| crystal | symmetry | method | remark | electron effective mass m* [m0] |
|---|---|---|---|---|
| K2PbSnAs2 | P3m1, #156 | r²SCAN | - | 0.14 |
| YBiO4 | I41/amd | SOGGA | - | 0.25 |
| Cs3SbF6 | R3, #146 | PBEsol+D3 | doubtful | 2.00 |
| Al5P3As2 | Imm2 | PBEsol | doubtful | 0.32 |
| RbNaZnO2 | C2/c, #15 | PBEsol+D3(BJ) | - | 0.31 |
| Cs2Sb2OTe3 | P1 | MS0 | - | 1.17 |
| NaAgCdSnO4 | I-4, #82 | r²SCAN | - | 0.25 |
| ScInN2 | P4/nmm, #129 | LDA | - | 0.29 |
| KAlSiO4 | I-4, #82 | LDA | - | 0.51 |
| CoSnCl6 | R-3, #148 | SCAN+rVV10 | - | 1.31 |
| AgZn2AlSO3 | Cm, #8 | r²SCAN | - | 0.24 |
| MgCd2HgSe4 | I-42m, #121 | r²SCAN | - | 0.11 |
| Ge4I3Br5 | Cm, #8 | GLLB-SC | - | 0.40 |
| Sr3MgCo2O6 | C2 | HSE06 | not the ground state | 0.51 |
| lanthanum sesquitelluride | R-3c, #167 | MVS | - | 1.05 |
| Ra2CdSeO6 | Fm-3m, #225 | MGGAC | - | 0.19 |
| LiAgAl2Se4 | I-42m, #121 | r²SCAN | - | 0.22 |
| Rb2HgBr3Cl | Cm, #8 | r²SCAN | - | 0.40 |
| NaInZrF6 | P312, #149 | PBEsol | - | 0.91 |
| LiGaSe2 | P-4m2 | LMBJ | - | 0.26 |
| Au3VTe4 | P-43m, #215 | LDA | doubtful | 1.22 |
| Rb2PdF2I2 | Pmm2, #25 | r²SCAN | - | 0.86 |
| CsK3Zn2Se4 | Cm, #8 | r²SCAN | - | 0.26 |
| Cd2Zn2STe3 | P3m1, #156 | SCAN | - | 0.11 |
| Sr5MgSe6 | C2/m, #12 | PBEsol | doubtful | 0.39 |
| Cs3La3S3Te2Se | Cm, #8 | PBEsol | doubtful | 0.57 |
| barium yttrium oxide | Cmcm, #63 | HSE12s | - | 0.58 |
| MgCdO2 | I-42d, #122 | LDA | - | 0.23 |
| RbSnAs | P3m1, #156 | LDA | - | 0.16 |
| In2Ga3P4As | R3m, #160 | PBEsol | doubtful: the gap is so narrow that the bands may be inverted | 0.06 |
| B2CSe | I-42d, #122 | HSE06 | - | 0.32 |
| Rb2NaInI4 | P2/m, #10 | LDA | - | 0.51 |